DFT results

* B1 MgO, manganese substituting for magnesium (Mn<sub>Mg</sub>), charge 0, spin 5/2, about Oh symmetry, nucleus: Mg with 6 O at 2.06 to 2.11 Å, 4.22 Å from the atom with the most spin, mean of 6 alike: PBEsol on HSE06 geometries (remark: the isotropic part lacks core polarization) isotropic hyperfine constant a(²⁵Mg) -0.61 MHz, b(²⁵Mg) = (A∥ − a)/2 -0.09 MHz